First-principles data

cubic NiAl (nickel monoaluminide) (space group Pm-3m), under a constant hydrostatic pressure of 8 GPa, in tension along [100], other stresses relaxed, stress and strain counted from the hydrostatic state / r²SCAN (remark: past the first instability in r2SCAN) / strain enthalpy at 37.5% tensile strain 314.1 meV per atom